Crystal, Space group, Case, Functional, Remark, Result, experiment
MoRu12W3, Pmm2, "neutral Ru-on-W antisite (site 1 of 3), 32-atom cell", r2SCAN, -, mean density of states in a window of roughly ±0.4 eV centred on EF 0.889 states/eV per atom, -
Ru4IrNiAl6, P4mm, "neutral Ru vacancy (site 3 of 4), 48-atom cell", vdW-DF-cx, -, mean density of states in a window of roughly ±0.4 eV centred on EF 0.520 states/eV per atom, -
Sc2Ni2Zn, Immm, "(010) surface, 7.7 Å film", r²SCAN+rVV10, -, mean density of states in a window of roughly ±0.2 eV centred on EF 0.878 states/eV per atom, -
ZrS3 (zirconium trisulphide), P21/m, "substitutional Zn on the Zr site, 1 in 8", LDA, doubtful: it includes the strain energy of another functional's geometry, substitution energy E_sub 5.76 eV, -
CdHf3Mg2N6, P31m, -, SevenNet-l3i5 (machine-learned potential), -, G_VRH 54.70 GPa; VRH-averaged elastic modulus E 147.8 GPa; ω_max(Γ) of the simulation cell 638.7 1/cm; enthalpy of mixing ΔH_mix from the P3m1 end members MgHfN2 and CdHfN2 6.919 meV/atom; Poisson's ratio (Voigt–Reuss–Hill average) 0.351; longitudinal wave speed cL in a polycrystal 5.357 km/s, -
S2Se5TeZr4, P3m1, "substitutional Sb on the Te site, 1 in 4", vdW-DF3-opt1, -, mean density of states in a window of roughly ±0.4 eV centred on EF 0.220 states/eV per atom, -
GeO2 (germanium(IV) oxide), C2/m, "(110) facet, 11.3 Å film", HSE06, -, calculated smallest direct gap 3.542 eV, "bulk GeO2 (rutile, P42/mnm): optical gap = 5.35 eV (direct-allowed transition)"
ikunolite (Bi4S3), R-3m, "substitutional Te on the S site (6-fold site), 1 in 12", rVV10, -, substitution energy E_sub 0.95 eV, -
Ge2Ir2La, P4/nmm, -, PBEsol, -, atomic volume 18.4 Å^3/atom, -
RuSb2Sr, P4/nmm, "(100) facet, 6.5 Å film", v2-sregTM, -, calculated bandgap energy 0.00 eV, -
Ru3Co2Ni, P3m1, "(11-20) surface, 3.9 Å film", PBEsol, -, net magnetic moment μ 0.74 μB per atom, -
NbCu2Zn3, P4/mmm, "Sn substituting for Zn (14-fold site), 1 in 12", r2SCAN, -, "unit cell dimension a 2.907 Å; c lattice constant 9.891 Å; ⟨dNN⟩ (dopant site, 14-fold coordination) 2.783 Å; relative variation of the volume per atom 2.676 %", -
AsHRb2Zn, P21/m, -, HSE06, -, separation of the closest pair of atoms 1.715 Å, -
Cu2PdSn2, P-6m2, "(11-20) facet, 8.8 Å film", vdW-DF-cx, doubtful: it includes the strain energy of another functional's geometry, surface energy σ 0.95 J/m^2, -
PtRh3, P63/mmc, "(0001) facet, 4.4 Å film", PBEsol, -, surface energy σ 2.11 J/m^2, -
AlKSeTe, I212121, -, AM05, doubtful: it includes the strain energy of another functional's geometry, formation energy per atom -0.86 eV/atom, -
AgAu6, P4/mmm, -, r²SCAN+SOC, -, mean density of states in a window of roughly ±0.4 eV centred on EF 0.243 states/eV per atom, -
In2Bi2Te5, P-3m1, "Zn substituting for In, 1 in 8", r²SCAN+rVV10, doubtful, mean density of states in a window of roughly ±0.4 eV centred on EF 0.318 states/eV per atom, -
Hf2CoGe2, Cmmm, "Fe substituting for Co, 1 in 6", r2SCAN, -, substitution energy E_sub -0.24 eV, -
In23Pd3SnY6, P2/m, -, HSE06, -, mean density of states in a window of roughly ±0.4 eV centred on EF 0.319 states/eV per atom, -
TiO2 (titanium(IV) oxide), Pnma, "(001) facet, 18.1 Å film", PBEsol, -, CBM depth below vacuum 3.97 eV, "TiO2 (rutile, P42/mnm): electron affinity = 3.9 eV (approximate)"
Cl3FrTl2, I4/mmm, "(100) facet, 7.0 Å film", HSE06, -, calculated smallest direct gap 3.687 eV, -
BaCu2Ga5, Immm, "substitutional Ni on the Cu site, 1 in 8", r2SCAN, -, substitution energy E_sub -0.60 eV, -
CaSnO3, Pnma, "Bi substituting for Ca, 1 in 8", LDA, doubtful: it includes the strain energy of another functional's geometry, substitution energy E_sub 6.18 eV, -
Co4HfNi4Zn4Zr3, P-43m, -, PBEsol, -, mean density of states in a window of roughly ±0.4 eV centred on EF 0.727 states/eV per atom; ω_max(Γ) of the simulation cell 238.7 1/cm; enthalpy of mixing ΔH_mix from the F-43m end members ZrCoNiZn and HfCoNiZn 0.180 meV/atom, -
As3Ga5Te3, Pmm2, "neutral Ga vacancy (next to 3 As and 1 Te), 66-atom cell", PBEsol, -, mean density of states in a window of roughly ±0.4 eV centred on EF 0.120 states/eV per atom, -
CdSe (cadmium(II) selenide), R3m, "neutral Cd vacancy (site 3 of 3), 24-atom cell", HSE06, -, calculated largest gap near EF 1.172 eV; calculated HOMO-LUMO gap 0.000 eV; total spin magnetic moment of the cell 1.999 μ_B; maximum local spin moment 0.304 μ_B, "undoped CdSe (α, P63mc): band gap = 1.74 eV (298 K)"
AuSe5Y6, C2/m, "(010) facet, 18.2 Å film", PBEsol, -, average nearest-neighbor distance 2.824 Å; height difference between the highest and lowest nuclei in the film 16.42 Å; separation of the closest pair of atoms 2.722 Å, -
S4Se2SnW2, -, "neutral W vacancy (next to 3 S and 3 Se) in a sheet, 27-atom cell", LDA, doubtful, VBM depth below vacuum 5.63 eV, -
Ca5LaN4, C2/m, "(100) facet, 22.7 Å film", HSE06, -, mean density of states in a window of roughly ±0.2 eV centred on EF 0.198 states/eV per atom, -
Al2LaPt3, P6/mmm, "substitutional Pb on the Al site, 1 in 12", PBEsol, -, substitution energy E_sub 2.56 eV, -
Pd8Sn3, C2/m, -, PBEsol, -, formation energy per atom -0.51 eV/atom, -